Simulation summary

Within LDA, a 2D form of WMoS2Te2 is found to have an ionization energy of 5.37 eV.

Ti2ZrCN2 in I4/mmm (-1.5% (110) biaxial strain) was studied in SevenNet-0 (machine-learned potential), where its energy relative to the unstrained cell equals 10.28 meV/atom and its mean in-plane stress, positive in tension equals -10.36 GPa.

Mg2CdZnO4 in P4/mmm was studied in SevenNet-l3i5 (machine-learned potential), where its shear modulus (Hill average) equals 68.09 GPa, its Young's modulus (Hill average) equals 178.6 GPa, its elastic constant C11 equals 234.2 GPa, its elastic constant C12 equals 121.1 GPa, its elastic constant C13 equals 117.6 GPa and its elastic constant C33 equals 241.3 GPa.

Within PET-MAD-S 1.6 (machine-learned potential), TiWTe8 in P422 is found to have a formation energy of -0.23 eV/atom.

ordered GaP0.5As0.5 in Ima2 was studied in rev-vdW-DF2 (remark: doubtful: it includes the strain energy of another functional's geometry), where its energy relative to the P-4m2 order equals 1.112 meV/atom.

Pb4Ti2Sb2O13 in Imm2 was studied in GGA-PBE, where its mean electron effective mass equals 0.32 m_e.

ordered Mg0.75Hg0.25 in Pm-3m was studied in GGA-PBE, where its density of states within about 0.2 eV of the Fermi level equals 0.394 states/eV per atom and its mean Fermi velocity equals 11.06 10⁵ m/s.

Within MACE-MPA-0 (machine-learned potential), Bi2TiAlO6 in R3 is found to have an elastic constant C44 of 40.04 GPa, a Poisson's ratio (Hill average) of 0.334, a longitudinal speed of sound in a polycrystal of 4.590 km/s, a transverse speed of sound in a polycrystal of 2.292 km/s and an elastic Debye temperature of 333.8 K.